First-principles data

r2SCAN+D3(BJ) predicts that the (010) surface of Nb2As3P (Cm) (8.3 Å film) (remark: doubtful) has a work function of 4.55 eV. PBE predicts that the (001) surface plane of rock-salt hafnium(III) nitride (#225) (t_film = 6.7 Å) has a work function of 2.17 eV. When HfN (Fm-3m) is measured, the work function is 3.7 eV. PBE gives the (100) surface plane of Au3K2 (#71) (t_film = 9.7 Å) a work function of 2.97 eV. r2SCAN+rVV10 predicts that an ultrathin sheet of SnHfS2Se2 (#10) (3-layer) has a work function of 6.22 eV. PBE gives the (010) surface of Hf4CN3 (C2/m) (8.1 Å film) a work function of 3.39 eV. PBEsol predicts that a (100) film of ThCu2Ge2 (about 8 Å thick (on the ordered crystal's own axes), with Au for the outermost Cu) has a work function of 4.53 eV. PBEsol predicts that the (110) surface plane of Al3NiRu (#107) (t_film = 4.3 Å) has a work function of 4.70 eV. PBE gives the (110) surface plane of molybdenum tetraboride (MoB4) (#71) (t_film = 10.1 Å) a work function of 5.02 eV.